compound & space group & method & result \\
\hline
Ca$_2$Mn$_3$O$_8$ & C2/m & r2SCAN+U & field gradient Vzz (Ca) -3.80 ×10²¹ V/m²; field gradient's asymmetry (Ca) 0.09; quadrupole coupling size (Ca) 3.75 MHz; highest NQR line (Ca) 0.803 MHz \\
BiScMoO$_6$ & P$\bar{3}$1c & r2SCAN meta-GGA & formation energy -2.36 eV/atom \\
Cm2OS2 & P21/c & r2SCAN meta-GGA & nearest neighbours (Cm–O) 2.31 Å; nearest neighbours (Cm–S) 2.82 Å \\
Y$_3$AgGa$_3$ & C2/m & r2SCAN meta-GGA & electrons per atom (filled shells, Y 4d) 1.9; band centre from the Fermi level (filled shells, Y 4d) -1.82 eV; electrons per atom (filled shells, Ag 4d) 9.7; band centre from the Fermi level (filled shells, Ag 4d) -5.32 eV; electrons per atom (filled shells, Ga 4s) 1.1; band centre from the Fermi level (filled shells, Ga 4s) -6.37 eV \\
Cu12Al3Ge & P4/mmm & r2SCAN meta-GGA & permittivity at 633 nm (ε1) -13; permittivity at 633 nm (ε2) 6.0 \\
ZnP3 & Pmmn & r2SCAN meta-GGA & reflectance (450 nm) 34 %; reflectance (550 nm) 28 %; reflectance (633 nm) 42 %; reflectance (650 nm) 44 % \\
Ba$_4$Bi$_3$F$_{17}$ & P1 & r2SCAN meta-GGA & shear modulus 30.4 GPa; Young's modulus 79.8 GPa; Poisson ratio 0.31; density 6.58 g/cm³; hydrostatic bulk modulus 70.4 GPa; universal anisotropy index 0.44 \\
Ba$_3$SrZn$_8$ & P3m1 & r2SCAN meta-GGA & field gradient Vzz (Sr) 0.30 ×10²¹ V/m²; field gradient's asymmetry (Sr) 0.00; quadrupole coupling size (Sr) 2.24 MHz; highest NQR line (Sr) 0.374 MHz \\
Na$_2$PmHoS$_4$ & P2/m & r2SCAN meta-GGA & distance to the next valence band 0.00 eV \\
KBOF$_2$ & P2$_1$/c & r2SCAN meta-GGA & mean electron effective mass 0.61 m_e \\
LaSbO & I4/mmm & r2SCAN meta-GGA & field gradient Vzz (La) 7.66 ×10²¹ V/m²; field gradient's asymmetry (La) 0.00; quadrupole coupling size (La) 38.2 MHz; highest NQR line (La) 8.18 MHz; field gradient Vzz (Sb) -42.0 ×10²¹ V/m²; field gradient's asymmetry (Sb) 0.17 \\
SrVSi$_2$O$_6$ & C2/c & HSE06 hybrid DFT & theoretical least direct gap 3.48 eV \\